Q: What does r2SCAN give for an In substitutional paired with a C interstitial (In_Si–C_i) in silicon (Si) (μ_tot(q = 0) = 1 μB, μ_tot(q = -1) = 0 μB)?
A: The mass-weighted displacement ΔQ between charge states 0 and -1 is 0.88 amu^½ Å and the maximum atomic displacement between charge states 0 and -1 is 0.08 Å.

Q: What does r2SCAN give for Ta incorporated on the Hf sublattice paired with a H interstitial (Ta_Hf–H_i) in ordered Hf0.5Zr0.5O2 in Pc (net magnetization 1 μB (q = +1), 0 μB (q = 0), metastable geometry for q = +1) (remark: one charge is never the lowest (negative U))?
A: The mass-weighted displacement ΔQ between charge states +1 and 0 is 4.30 amu^½ Å and the maximum atomic displacement between charge states +1 and 0 is 0.81 Å.

Q: What does HSE06 give for Pb incorporated on the Al sublattice (PbAl) in alpha-alumina in R-3c (μ_tot(q = +1) = 0 μB, μ_tot(q = 0) = 1 μB)?
A: The mass-weighted displacement ΔQ between charge states +1 and 0 is 2.87 amu^½ Å and the maximum atomic displacement between charge states +1 and 0 is 0.17 Å.

Task: estimate the HISS result for W incorporated on the Hf sublattice (WHf) in o-hafnium oxide in Pca2_1 (μ_tot(q = -5) = 1 μB, μ_tot(q = -6) = 0 μB) (remark: one charge is never the lowest (negative U); the same atoms are lower as another defect; an unsure charge correction).
Answer: mass-weighted displacement ΔQ between charge states -5 and -6 7.16 amu^½ Å and maximum atomic displacement between charge states -5 and -6 0.42 Å

Task: estimate the HSE06 result for a regular Si-Si bond near the interface of SiO2 on Si0.5Ge0.5(001) strained to Si (1.5 Å into the Si0.5Ge0.5 from interface 1, at a site bonded to 1 Ge + 1 O + 2 Si) (remark: one site in one model; one charge is only metastable; this method missed its lab check; includes rebonding).
Answer: mass-weighted displacement ΔQ between charge states +2 and 0 9.4 amu^½ Å

Task: estimate the DD-r2SCAN result for Ir incorporated on the Ga sublattice (IrGa) in gallium phosphide (GaP) (μ_tot(q = +1) = 1 μB, μ_tot(q = 0) = 0 μB) (remark: the spin is unsure).
Answer: mass-weighted displacement ΔQ between charge states +1 and 0 3.86 amu^½ Å and maximum atomic displacement between charge states +1 and 0 0.17 Å

Q: What does HSE06 give for Os on Al's site in wurtzite AlN in P63mc (net spin 0 μB at charge +1 and 1 μB at charge 0)?
A: The mass-weighted displacement ΔQ between charge states +1 and 0 is 1.53 amu^½ Å and the maximum atomic displacement between charge states +1 and 0 is 0.14 Å.

Q: What does HSE06 give for As on O's site in monoclinic ZrO2 in P21/c (on the O site with 3 Zr neighbours at a mean 2.09 Å, net spin 0 μB at charge +7 and 1 μB at charge +6) (remark: it has rearranged away from the named sites; one charge is never the lowest (negative U); an unsure charge correction)?
A: The mass-weighted displacement ΔQ between charge states +7 and +6 is 5.67 amu^½ Å and the maximum atomic displacement between charge states +7 and +6 is 0.61 Å.

Task: estimate the r2SCAN result for S incorporated on the O sublattice paired with an O vacancy (SO–VO) in monoclinic gallium oxide (3-fold Ga-coordinated O site (mean distance 1.91 Å) and 3-fold Ga-coordinated O site (mean distance 1.91 Å), total magnetic moment 1 μB for q = +1 and 0 μB for q = 0, metastable configuration for q = 0) (remark: one charge is never the lowest (negative U)).
Answer: mass-weighted displacement ΔQ between charge states +1 and 0 4.99 amu^½ Å and maximum atomic displacement between charge states +1 and 0 0.49 Å

Q: What does HSE06 give for an O vacancy (VO) in rhombohedral lanthanum aluminate (μ_tot(q = +2) = 0 μB, μ_tot(q = +1) = 1 μB)?
A: The mass-weighted displacement ΔQ between charge states +2 and +1 is 3.02 amu^½ Å and the maximum atomic displacement between charge states +2 and +1 is 0.15 Å.

Task: estimate the DD-r2SCAN result for Os incorporated on the Ti sublattice (OsTi) in antiferrodistortive strontium titanate (μ_tot(q = -1) = 1 μB, μ_tot(q = -2) = 0 μB) (remark: depends on the cell's size; may include a distortion of the host itself).
Answer: mass-weighted displacement ΔQ between charge states -1 and -2 1.69 amu^½ Å and maximum atomic displacement between charge states -1 and -2 0.07 Å

Q: What does HISS give for As incorporated on the O sublattice (AsO) in zinc oxide (ZnO) (μ_tot(q = +4) = 1 μB, μ_tot(q = +3) = 0 μB) (remark: it has rearranged away from the named sites; one charge is never the lowest (negative U); the same atoms are lower as another defect; an unsure charge correction)?
A: The mass-weighted displacement ΔQ between charge states +4 and +3 is 3.61 amu^½ Å and the maximum atomic displacement between charge states +4 and +3 is 0.24 Å.

Q: What does r2SCAN give for a Ca vacancy (VCa) in fluorite calcium fluoride (μ_tot(q = +1) = 1 μB, μ_tot(q = 0) = 0 μB)?
A: The mass-weighted displacement ΔQ between charge states +1 and 0 is 4.42 amu^½ Å and the maximum atomic displacement between charge states +1 and 0 is 0.65 Å.

Q: What does HSE06 give for Cl interstitial near the amorphous HfO2/amorphous In3GaZn2O8 interface (in a-In3GaZn2O8, 0.3 Å from interface 2, nearest neighbours 1 O + 1 Zn (q = +1) and 2 Hf + 1 Zn (q = -1)) (remark: one site in one model; the glass itself may hold the carrier; includes a wider rearrangement of the stack; the defect moves or rebonds away from this site; not converged with the cell's size; this method missed its lab check; includes rebonding)?
A: The mass-weighted displacement ΔQ between charge states +1 and -1 is 19.8 amu^½ Å.

Q: What does HSE06 give for Co incorporated on the Sn sublattice (CoSn) in rutile tin dioxide (μ_tot(q = +1) = 2 μB, μ_tot(q = 0) = 1 μB) (remark: the spin is unsure)?
A: The mass-weighted displacement ΔQ between charge states +1 and 0 is 1.34 amu^½ Å and the maximum atomic displacement between charge states +1 and 0 is 0.04 Å.

Q: What does HSE06 give for an O vacancy near the interface of SiO2 on Si(110) (3.4 Å into the amorphous SiO2 from interface 2, at a site bonded to 2 Si) (remark: one site in one model; one charge is only metastable; its rebonding leaves an atom further out short of a bond; this method missed its lab check; includes rebonding)?
A: The mass-weighted displacement ΔQ between charge states +2 and 0 is 14.4 amu^½ Å.

Q: What does DD-r2SCAN give for N incorporated on the C sublattice paired with a N interstitial (N_C–N_i) in 4H-silicon carbide in P6_3mc (C_h site, net magnetic moment 1 μB at q = +1 and 0 μB at q = 0, not the lowest-energy form but a metastable one at q = +1)?
A: The mass-weighted displacement ΔQ between charge states +1 and 0 is 0.90 amu^½ Å and the maximum atomic displacement between charge states +1 and 0 is 0.10 Å.

Q: What does HSE06 give for Cd incorporated on the Ga sublattice paired with Zn incorporated on the Ga sublattice (CdGa–ZnGa) in gallium nitride (GaN) (net magnetization 1 μB (q = -1), 0 μB (q = -2), metastable geometry for q = -2) (remark: the pair isn't bound at some charges)?
A: The mass-weighted displacement ΔQ between charge states -1 and -2 is 1.31 amu^½ Å and the maximum atomic displacement between charge states -1 and -2 is 0.07 Å.

Q: What does HSE06+D3(BJ) give for the S_O substitutional defect near the interface of amorphous HfO2 on 1L MoS2 (1.4 Å from interface 2 in a-HfO2, coordinated by 3 Hf) (remark: one site in one model; includes a wider rearrangement of the stack; its depth differs with its charge; this method missed its lab check; includes rebonding)?
A: The mass-weighted displacement ΔQ between charge states +4 and +2 is 12.0 amu^½ Å.

Task: estimate the HISS result for Zn incorporated on the Ga sublattice paired with an As vacancy (ZnGa–VAs) in gallium arsenide (GaAs) (net magnetization 0 μB (q = 0), 1 μB (q = -1), metastable geometry for q = 0) (remark: one charge is never the lowest (negative U)).
Answer: mass-weighted displacement ΔQ between charge states 0 and -1 5.01 amu^½ Å and maximum atomic displacement between charge states 0 and -1 0.55 Å

Task: estimate the r2SCAN result for Re incorporated on the In sublattice (ReIn) in indium phosphide (InP) (μ_tot(q = +1) = 1 μB, μ_tot(q = 0) = 0 μB).
Answer: mass-weighted displacement ΔQ between charge states +1 and 0 1.27 amu^½ Å and maximum atomic displacement between charge states +1 and 0 0.04 Å

Task: estimate the HSE06 result for C on O's site next to P on Si's site in α-quartz SiO2 in P3221 (net spin 1 μB at charge 0 and 0 μB at charge -1).
Answer: mass-weighted displacement ΔQ between charge states 0 and -1 1.88 amu^½ Å and maximum atomic displacement between charge states 0 and -1 0.18 Å

Q: What does HISS give for Al incorporated on the Ga sublattice paired with a Ga vacancy (AlGa–VGa) in IGZO (InGaZnO4) in P2/m (cation-ordered cell, M = 1 μB at charge -2, M = 0 μB at charge -3, metastable structure in charge state -3)?
A: The mass-weighted displacement ΔQ between charge states -2 and -3 is 4.75 amu^½ Å and the maximum atomic displacement between charge states -2 and -3 is 0.34 Å.

Task: estimate the HSE06+D3(BJ) result for an O-Hf2 dangling bond near the amorphous-HfO2/monolayer-WS2 heterointerface (distance from interface 1 into the amorphous HfO2: 1.2 Å) (remark: one site in one model; one charge is only metastable; the glass itself may hold the carrier; this method missed its lab check; includes rebonding).
Answer: mass-weighted displacement ΔQ between charge states +1 and -1 14.6 amu^½ Å